Simulation summary

r²SCAN+U gives CoSbP2O8 (P-1) a magnetization M of 0.0 Bohr magnetons per atom.
r²SCAN gives Sn3Pt12W (P4/mmm) a magnetization M of 0.1 Bohr magnetons per atom.